DFT results

compound & space group & case & method & result & measured \\
\hline
Li2MgSiSe4 & I-4 & - & HSE & magnetization M 0.00 μB/atom & - \\
double perovskite Sr₂MgUO₆ & - & - & r²SCAN & calculated energy gap 2.39 eV & - \\
Ba₂OTe₂ & Immm, No. 71 & - & GGA-PBE & ΔEf -1.55 eV/atom & - \\
tetragonal calcium disilicide & - & - & r²SCAN & magnetization M 0.00 μB/atom & - \\
Ta₅W₃Mo₄N₄ & P4mm, No. 99 & - & GGA-PBE & ΔEf -0.58 eV/atom & - \\
Ca₂MnFeO₅ & Ima2, No. 46 & - & r2SCAN+U & ΔEf -2.54 eV/atom & - \\
MoOsSi & Pnma, No. 62 & non-spin-polarized & r²SCAN & K0 283 GPa & - \\
V₃CrSiB₄ & Pmmn, No. 59 & - & GGA-PBE & K0 261 GPa & - \\
NbBr2Cl2 & Immm & - & r2SCAN+rVV10 & ρ_calc 4.03 g/cm3; ΔE vs. competing phases -9 meV atom⁻¹; atomisation energy per atom 3.82 eV/atom & - \\
LiNbB2H & Pmmn & - & r²SCAN & ρ_calc 4.25 g/cm3; ΔE vs. competing phases 200 meV atom⁻¹; atomisation energy per atom 4.99 eV/atom; Fermi-level density of states 0.17 per eV per atom & - \\
BaBeSiO4 & Cm & - & DD-r2SCANH with spin-orbit coupling & calculated energy gap 8.18 eV & - \\
NiHfF₆ & R3̄, No. 148 & - & r2SCAN+U fit to orders, Monte Carlo & antiferromagnetic ordering temperature T_N by total-energy mapping 3 K & - \\
Cs₂SnGeBr₆ & Pm, No. 6 & - & r2SCAN+rVV10 & magnetization M 0.00 μB/atom & - \\
LuMg₂TaO₆ & R3, No. 146 & - & HSE & calculated energy gap 6.27 eV & - \\
Li₂PdGa & F4̄3m, No. 216 & - & GGA-PBE & V/N 14.2 Å³ per atom & - \\
CaTiS2 & R-3m & - & GGA-PBEsol & ΔEf -1.71 eV/atom & - \\
Pd3Sb & I4/mmm & - & r²SCAN & ΔEf -0.37 eV/atom & - \\
Zr₂OsPtSb₂ & Pmn2₁, No. 31 & - & r2SCAN+D3 & ρ_calc 10.61 g/cm3; ΔE vs. competing phases -151 meV atom⁻¹ & - \\
FeCrO3 & R3c & transition: Néel & PBE force theorem & θCW (magnetic force theorem) -1333 K; energy width of the spin-wave dispersion within the force-theorem approach 198 meV; spin-wave velocity (magnetic force theorem) 21.6 km s⁻¹ & - \\
LiVSi2O6 & C2/c & - & r2SCAN+U & largest site-resolved magnetic moment 1.50 Bohr magnetons; μ_0M_s 0.00 T; energy advantage of parallel spin alignment over the best alternative arrangement -16 meV per magnetic atom & - \\
FeTe & Amm2 & - & r2SCAN+rVV10 & calculated energy gap 0.00 eV & - \\
K₂PtSe₂ & Immm, No. 71 & - & vdW-DF-cx & calculated energy gap 0.91 eV & - \\
Ca₂YbRuO₆ & P2₁/c, No. 14 & - & a study of an altermagnet's splitting in HSE06 (with r2SCAN's k-mesh correction) & HSE06 mean altermagnetic band splitting 0.034 eV & - \\
NaSrSe₂ & R3̄m, No. 166 & non-spin-polarized & r²SCAN & V/N 28.4 Å³ per atom & - \\
SrCaFe₂O₆ & Imm2, No. 44 & - & r2SCAN+U & ΔEf -2.22 eV/atom & - \\
Na3Mn2Sn2S8 & P2 & - & GGA-PBE & magnetization M 0.00 μB/atom & - \\
bismuth tribromide & Pnma, No. 62 & - & r2SCAN+rVV10 & ρ_calc 5.92 g/cm3; ΔE vs. competing phases 36 meV atom⁻¹; atomisation energy per atom 2.53 eV/atom & BiBr3 (P21/c): density 5.594 g/cm³, cohesive energy 1.96 eV per atom (heats of formation) \\
BaSrSn & P4/nmm & - & HSE & calculated direct gap Eg^dir 0.45 eV & - \\
Rb₂NaAs₇ & R3, No. 146 & - & HSEsol & calculated energy gap 2.19 eV & - \\
CeMoO₃ & R3c, No. 161 & - & r2SCANh & r²SCANh bandgap Eg 2.62 eV & - \\
Mn₂Tc₃O₈ & R3m, No. 160 & - & r2SCAN+U & V/N 11.8 Å³ per atom & - \\
MoAl₅BC₃ & P3m1, No. 156 & non-spin-polarized & r²SCAN & K0 178 GPa & - \\